Simulation summary

With DFT-PBE, we obtain for Pb5S4Se in Immm (remark: doubtful) a mean electron effective mass of 0.15 m_e.

Experimentally, Bi2Te3 (R-3m) has an electron mass of 0.58 m_e (tetradymite, density-of-states). With PBE+D3(BJ), we obtain for Bi2Te3 in R-3m (remark: doubtful: the gap is so narrow that the bands may be inverted) a mean electron effective mass of 0.08 m_e.